Computed values

We ran PBE0-D3(BJ)/SMD//B3LYP-D4 on breaking of the Ge–O bond of cluster Ge(GeH₃)₃–OGeH₃ (model of the native oxide on germanium) by HF₂⁻ ions in water (explicit solvation by 3 further H2O, 1 mol dm⁻³ etchant, by an associative mechanism) (remark: this method missed its lab check; no saddle was found, so a constrained structure stands in for it) and found that its Gibbs free energy of the first transition state (Ge-F bond formation) relative to the separated reactants at 25 °C is 61.8 kJ mol⁻¹.
We ran PBE0-D3(BJ)/SMD//B3LYP-D4 on the Si etch reaction in which OH⁻(aq) accompanied by N(CH₃)₄⁺(aq) cleaves the Si-Si bond of the model cluster SiH(SiH₃)F-SiH₃ (1 M pre-complexed etchant, +3 explicit H2O, associative route) (remark: this method missed its lab check; no saddle was found, so a constrained structure stands in for it; in ωB97M-V/SMD it lies below a neighboring minimum, so is no barrier from that side) and found that its activation free energy ΔG‡ from the isolated reactants to TS1 at 25 °C (H transfer with formation of the Si-O bond) is 28.4 kJ mol⁻¹.
We ran PBE0-D3(BJ)/SMD//B3LYP-D4 on the H₂O₂-induced oxidation in water of the Ga–As linkage in a Ga(OH)₂(H₂O)–AsH₂ cluster representing GaAs (etchant 1 mol dm⁻³, 1 additional explicit solvent water, stepwise oxidation) (remark: this method missed its lab check; includes the metal's uptake of water; the metal may hold too few waters) and found that its Gibbs energy of the first transition state relative to the separated reactants (Ga-O forms and Ga-O breaks, 25 °C) is 36.9 kJ/mol, its Gibbs energy change at 25 °C from the separated reactants to the first intermediate (bond uncleaved, metal bearing a new group other than water) is 18.4 kJ mol⁻¹, its G_rel of the 2nd TS (3 H transfers, T = 25 °C, zero at isolated reactants) is 71.4 kJ mol⁻¹, its Gibbs free energy change at 25 °C from the separated reactants to the second intermediate, with the bond intact and a new non-water ligand on the metal center is 35.0 kJ mol⁻¹ and its Gibbs energy of the third transition state relative to the separated reactants (As-O forming, Ga-As breaking, O-O breaking and H transfer, 25 °C) is 97.3 kJ mol⁻¹.
When the HCl-assisted oxidation by H₂O₂ in water of the Si-Ge bond in a Si(GeH₃)₂(OH)-GeH₃ cluster representing SiGe (+3 explicit H2O, [preassociated etchant] = 1 M, stepwise oxidation) is calculated with ωB97M-V/C-PCM//B3LYP-D4 (remark: this method missed its lab check; in ωB97M-V/SMD it lies below a neighboring minimum, so is no barrier from that side), the activation free energy ΔG‡ from the isolated reactants to TS1 at 25 °C (H transfer with formation of the Si-O bond) is 50.9 kJ mol⁻¹.
We ran ωB97M-V/SMD//B3LYP-D4 on the Si–N scission reaction between F⁻ and a water-solvated silicon nitride cluster (SiF₃-N(SiH₃)₂) (explicit solvation by 2 further H2O, 1 mol dm⁻³ etchant, by an associative mechanism) (remark: this method missed its lab check; no saddle was found, so a constrained structure stands in for it) and found that its Gibbs free energy of the first transition state (Si-F bond formation) relative to the separated reactants at 25 °C is 30.7 kJ mol⁻¹.
We ran LC-ωPBE-D3(BJ)/SMD//B3LYP-D4 on the aqueous cleavage of the Ge-O bond of Ge(OH)-OGeOH (a cluster model of GeO) by H3PO4 (3 further explicit waters, etchant at 1 mol/L, associative path) (remark: this method missed its lab check; no saddle was found, so a constrained structure stands in for it) and found that its Gibbs free energy of the first transition state (Ge-O bond formation) relative to the separated reactants at 25 °C is 13.9 kJ mol⁻¹ and its Gibbs energy of the third transition state relative to the separated reactants (Ge-O forms and Ge-O breaks, 25 °C) is -5.5 kJ/mol.
We ran ωB97M-V/C-PCM//B3LYP-D4 on the SiF₃-CH₂Cl cluster (modelling a low-k film, as deposited or after a plasma) undergoing Si-C bond cleavage by OH⁻ in water (explicit solvation by 3 further H2O, 1 mol dm⁻³ etchant, by an associative mechanism) (remark: this method missed its lab check; no saddle was found, so a constrained structure stands in for it; in ωB97M-V/SMD it lies below a neighboring minimum, so is no barrier from that side) and found that its activation free energy ΔG‡ from the isolated reactants to TS1 at 25 °C (H transfer with formation of the Si-O bond) is 31.8 kJ mol⁻¹.
We ran r²SCAN-D4/SMD//B3LYP-D4 on the Si(OH)₃-OSi(CH₃)₃ cluster (model of a silylated oxide or low-k film) undergoing Si-O bond scission by H₃O⁺ acid hydrolysis in water (explicit solvation by 3 further H2O, 1 mol dm⁻³ etchant, by an associative mechanism) (remark: this method missed its lab check; in ωB97M-V/SMD it lies below a neighboring minimum, so is no barrier from that side; probably too high, as the hydronium must stay beside the bond) and found that its Gibbs free energy of the first transition state (Si-O bond formation and 2 H transfers) relative to the separated reactants at 25 °C is 77.0 kJ mol⁻¹.
When the aqueous-phase reaction of HF plus H₃O⁺ with the germanium silicate model cluster GeF₃–OSi(OH)₃ that breaks the Ge–O bond (1 M pre-complexed etchant, +3 explicit H2O, associative route) is calculated with r²SCAN-D4/SMD//B3LYP-D4 (remark: this method missed its lab check; no saddle was found, so a constrained structure stands in for it), the activation free energy ΔG‡ from the isolated reactants to TS1 at 25 °C (H transfer with formation of the Ge-F bond) is 28.2 kJ mol⁻¹.
We ran r²SCAN-D4/SMD//B3LYP-D4 on the reaction of water with Si(SiH₃)₃-Br (a cluster model for silicon previously etched with a halogen) that breaks the Si-Br bond in aqueous solution (model with 2 extra explicit waters, reacting associatively in pure water) (remark: this method missed its lab check; no saddle was found, so a constrained structure stands in for it) and found that its Gibbs free energy of the first transition state (Si-O bond formation) relative to the separated reactants at 25 °C is 26.8 kJ mol⁻¹.
When Si-Ge bond breaking by HF(aq) in SiGe modeled as a Si(GeH₃)(SiH₃)(OH)-GeH₃ cluster (explicit solvation by 3 further H2O, 1 mol dm⁻³ etchant, by an associative mechanism) is calculated with ωB97M-V/C-PCM//B3LYP-D4 (remark: this method missed its lab check; in ωB97M-V/SMD it lies below a neighboring minimum, so is no barrier from that side), the Gibbs free energy of the first transition state (Si-F bond formation and 2 H transfers) relative to the separated reactants at 25 °C is 67.0 kJ mol⁻¹.
When the splitting of the Si–Si bond of the Si model cluster SiH₃-SiH₃ on reaction with the HF₂⁻ anion under aqueous conditions (1 extra explicit H2O, 1 M etchant, associative mechanism) is calculated with LC-ωPBE-D3(BJ)/SMD//B3LYP-D4 (remark: this method missed its lab check; in ωB97M-V/SMD it lies below a neighboring minimum, so is no barrier from that side; the vibrations don't confirm a saddle; with so few waters the separated reactants lie too high, so the etchant seems too reactive), the Gibbs free energy of the first transition state (Si-F bond formation) relative to the separated reactants at 25 °C is 68.4 kJ mol⁻¹.